Calculated properties

Zr7In3N2 (Cmmm), dilute Sn solute by GGA-PBEsol → In-site substitutional solution enthalpy of Sn -0.86 eV, heat of solution of tin on the indium sublattice at the solubility limit 0.42 eV, volume change per Sn atom substituting for In 0.3 Å3